At the HSE06 with spin–orbit coupling level, electron transport in BCa$_3$N$_3$ [P4/mmm] shows a Seebeck coefficient at 600 K (doping 1e+18 per cm³) of -468 μV/K, a Seebeck coefficient at 600 K (doping 1e+19 per cm³) of -273 μV/K and a Seebeck coefficient at 600 K (doping 1e+20 per cm³) of -108 μV/K.
At the DFT-r2SCAN level, Al$_2$InP$_3$ [Cc] shows a refractive indices for light polarised (at θ = 38° from z and φ = 180° from x) of 2.820, a refractive indices for light polarised (along b) of 2.836 and a refractive indices for light polarised (at θ = 52° from z and φ = 0° from x) of 2.844.
According to DFT-r2SCAN, double perovskite NdO$_6$Sr$_2$Ta has a nearest neighbours (Ta–O) of 2.00 Å, a nearest neighbours (Nd–O) of 2.34 Å and a nearest neighbours (Sr–O) of 2.50 Å.
At the r2SCAN with spin–orbit coupling level, electron transport in GaPSZn [R3m] shows a highest power factor over relaxation time (with a coefficient of at least 100 microvolt per K, 300 K) of 8.8 ×10¹⁰ W/(m K² s) and a highest power factor over relaxation time (with a coefficient of at least 100 microvolt per K, 600 K) of 35 ×10¹⁰ W/(m K² s).
According to DFT-r2SCAN, F$_{13}$Hf$_2$K$_5$ [C2/m] (at 300 kelvin) has a lattice thermal conductivity (a) of 0.83 W/(m K), a lattice thermal conductivity (b) of 0.96 W/(m K) and a lattice thermal conductivity (c) of 1.1 W/(m K).
According to DFT-r2SCAN, CuInS$_2$SeZr [Cmcm] has a highest polar longitudinal frequency of 317 cm-1.
According to r2SCAN+U and HSE06, BaF$_8$Fe$_2$ [C2] has a largest longitudinal e of 0.26 C/m², a largest longitudinal d of 6.1 pC/N, a largest shear d of 16.7 pC/N, a size of hydrostatic d of 1.6 pC/N, a largest longitudinal g of 76.1 mV m/N and a largest thickness coupling k2 of 1.0 %.
According to PBEsol with spin–orbit coupling, HfPdPtAu [I-4m2] has a phonon-limited resistivity at 300 K of 8.9 μΩ cm.